First-principles data

[r2SCAN+rVV10] Bi₃InS₆ in R3m, (10-17) face: surface energy = 0.5 J/m2
[DFT (r2SCAN)] scheelite-type CaMoO4 in I41/a, no spin: formation energy = -2.8 eV/atom [experiment: CaMoO4 (I41/a): formation enthalpy -1541.4 kJ/mol (single crystal, 298 K)]
[DFT (r2SCAN)] CsCl-type MgPd, (221) face: work function = 4.0 eV
[r2SCAN+U] CaMgP2O7 in P-1: bulk modulus = 78 GPa
[DFT (r2SCAN)] MgRh₃ in Imm2: density = 9.79 g/cm³, energy above competing phases = -11 meV/atom, cohesive energy = 4.77 eV/atom, states at Fermi level = 0.60 per eV per atom
[r2SCAN+U+rVV10] Pb₅Zr₅O₁₄ in P1: calculated band gap = 1.2 eV
[DFT (r2SCAN)] Ta₂V₃Ge in P6₃/mmc, (20-21) face: surface energy = 2.6 J/m2
[r2SCAN+rVV10] Hf₄RhCu in P4/mmm: magnetic moment = 0.0 μB/atom
[DFT (r2SCAN)] LaNi₄Ge in Cmmm: shear modulus = 54 GPa, Young's modulus = 144 GPa
[RPA, on RPBE's structures] Ag₂SiTe₃ in Imm2, (010) face (remark: relaxed again to a volume 9% larger than its try's): adsorption energy of CO in the RPA = 0.03 eV
[hybrid DFT (HSE06)] Cs2PtC2 in P-3m1: calculated least direct gap = 2.00 eV
[r2SCAN+rVV10] PdIn₂ in Fm-3m, (331) face: work function = 4.3 eV
[DFT (r2SCAN)] Zn2GeO4 in P4122, neutral O vacancy, O-rich: formation energy = 4.8 eV
[DFT (r2SCAN)] Ba₂ScInO₅ in Ima2: magnetic moment = 0.0 μB/atom
[r2SCAN+rVV10] Ti2AsPo2 in R-3m: formation energy = -0.8 eV/atom
[hybrid DFT (HSE06)] Ca₃Ga₃N₅ in P-1: calculated least direct gap = 2.91 eV, calculated band gap with spin-orbit coupling = 2.91 eV